compound; space group; case; theory; result
orthorhombic Nb1 O1 Te1; Pmn21; external pressure of 5 GPa; DFT-PBEsol; "a-axis lattice constant 3.502 Å; unit-cell parameter b 5.253 Å; c-axis length 5.524 Å; ρ_calc 7.729 g/cm³; average nearest-neighbor distance ⟨dNN⟩ 2.268 Å; smallest first-neighbour distance of oxygen 2.022 Å"
monoclinic I2 Mg1 O6; P21; -; HSE06@PBE; calculated bandgap energy 4.81 eV
monoclinic Hf2 N6 Nb1 Ti3; C2/m; biaxially strained by -1% in the (001) plane; DFT-r2SCAN; "longest center-to-vertex distance in the Hf coordination polyhedron 2.254 Å; perpendicular strain ε⊥ along the (001) normal 0.576 %"
rutile TiO2; -; +1.5% equibiaxial strain in (001), other strain components zero; DFT-PBE; softest optical mode frequency at q = 0 (negative if unstable) -156.1 cm⁻¹